First-principles data

With r²SCAN+rVV10, we obtain for a film of BaTe (100) on AgSbF6 (100) a work of separation of 0.837 J m-2, a shortest interatomic distance across the interface of 2.59 angstrom and an interface dipole barrier of -0.448 eV.
Calculations on a film of BaMg2P2 (0001) on WSe2 (0001) with r²SCAN+rVV10 yield a work of separation of 0.396 J m-2, a shortest interatomic distance across the interface of 2.99 angstrom and an interface dipole barrier of -0.0930 eV.
Calculations on a film of A15 W (110) on Lu2WO6 (001) with r²SCAN+rVV10 (remark: this method failed a lab check: work of separation) yield a work of separation of 3.33 J m-2.
Calculations on Pnma MoO3(100) on F-43m GaP(110) with r²SCAN+rVV10 yield a work of separation of 0.582 J m-2, a shortest interatomic distance across the interface of 1.63 angstrom and an interface dipole barrier of 1.73 eV.
Calculations on a film of Ir4Si5 (10-1) on CoSi2 (111) with r²SCAN+rVV10 yield a work of separation of 2.90 J m-2, a shortest interatomic distance across the interface of 2.32 angstrom and a work function difference (Ir4Si5 minus CoSi2) of -0.670 eV.
Calculations on Pnma GeSe(100) on Fm-3m MgS(100) with r²SCAN+rVV10 yield a work of separation of 0.385 J m-2, a shortest interatomic distance across the interface of 3.05 angstrom and an interface dipole barrier of 0.160 eV.
With r²SCAN+rVV10, we obtain for a film of SrNbO3 (010) on ZrAl3 (001) a work of separation of 2.62 J m-2, a shortest interatomic distance across the interface of 2.03 angstrom and a work function difference (SrNbO3 minus ZrAl3) of -2.34 eV.
Calculations on a film of Li (110) on Mo3Si (110), lattice match 4 with r²SCAN+rVV10 yield a work of separation of 2.37 J m-2, a shortest interatomic distance across the interface of 2.59 angstrom and a work function difference (Li minus Mo3Si) of -0.625 eV.